DFT results

r²SCAN+rVV10 predicts that MoH3F3 in No. 160 has a directionally averaged hole effective mass (harmonic mean) of 1.532 m₀. r²SCAN+SOC gives Mo3Se2S2Te2 in No. 8 (1.5 GPa) a directionally averaged hole effective mass (harmonic mean) of 0.905 m₀. r²SCAN gives TaCs4Sb3N8 in No. 81 a directionally averaged hole effective mass (harmonic mean) of 1.197 m₀. PBEsol gives Al5Sb3Te3 in No. 25 a directionally averaged hole effective mass (harmonic mean) of 0.579 m₀. PBEsol predicts that Ba3Lu2Se6 in I4/mmm has a directionally averaged hole effective mass (harmonic mean) of 0.521 m₀. LDA gives Al2Te2ClBr in No. 8 a directionally averaged hole effective mass (harmonic mean) of 0.462 m₀. PBEsol gives InAl5P2As4 in P3m1 (at 1 GPa) a directionally averaged hole effective mass (harmonic mean) of 0.269 m₀. LDA gives C6H6F8O6 in C2/c a directionally averaged hole effective mass (harmonic mean) of 2.247 m₀. r²SCAN+rVV10 predicts that BN in P-6m2 (+3% uniaxial strain along [1-100]) (remark: doubtful) has a directionally averaged hole effective mass (harmonic mean) of 1.283 m₀. GLLB-SC predicts that ZnHgBe2S4 in No. 8 has a directionally averaged hole effective mass (harmonic mean) of 0.600 m₀. HLE16 predicts that Pd2Ba2SeS3 in No. 46 (remark: doubtful) has a directionally averaged hole effective mass (harmonic mean) of 2.113 m₀. TASK predicts that Se in No. 15 has a directionally averaged hole effective mass (harmonic mean) of 0.687 m₀. As measured, Se (trigonal, P3121) has a hole mass of 1.4 m_e (density-of-states). GLLB-SC gives Hf5SnN8 in F-43m a directionally averaged hole effective mass (harmonic mean) of 0.692 m₀. vdW-DF-C09 gives β-V2O5 in No. 11 (under biaxial strain of +1% in the (001) plane) a directionally averaged hole effective mass (harmonic mean) of 2.236 m₀. SCAN gives Ga2Te5 in I4/m (+1.12% shear strain between [001] and [100]) (remark: doubtful) a directionally averaged hole effective mass (harmonic mean) of 0.470 m₀. WC gives Li2GeTe3 in No. 9 a directionally averaged hole effective mass (harmonic mean) of 0.734 m₀. HSE06 gives TaKO3 in No. 221 (under biaxial strain of +0.5% in the (110) plane) (remark: doubtful) a directionally averaged hole effective mass (harmonic mean) of 1.441 m₀. rev-vdW-DF2 predicts that CO2-III in No. 64 (+2.4% strain along the [100] axis, no transverse cell relaxation) has a directionally averaged hole effective mass (harmonic mean) of 3.029 m₀, a strain-induced change in total energy of -0.001 meV per atom and an axial stress under uniaxial loading (tensile positive) of 0.349 GPa. r²SCAN predicts that CdZrF6 in Cmme (on the lattice of PbZrF6) has a directionally averaged hole effective mass (harmonic mean) of 2.060 m₀ and a median of the energy distribution of optical transitions of 10.62 eV. mBJ predicts that HfAg2SO6 in No. 225 (remark: doubtful) has a directionally averaged hole effective mass (harmonic mean) of 2.592 m₀. OFR2 gives Ag2MgSiTeSe3 in No. 8 (remark: doubtful) a directionally averaged hole effective mass (harmonic mean) of 0.348 m₀. HSE06 predicts that SiC2N4 in No. 224 (remark: doubtful) has a directionally averaged hole effective mass (harmonic mean) of 0.840 m₀. r²SCAN predicts that rock-salt SrO in No. 225 (under biaxial strain of +2% in the (110) plane) has a directionally averaged hole effective mass (harmonic mean) of 0.961 m₀, a strain-induced change in total energy of 7.634 meV per atom and a mean in-plane stress (negative in compression) of 3.625 GPa. r²SCAN predicts that B2CS in I-42d has a directionally averaged hole effective mass (harmonic mean) of 0.326 m₀.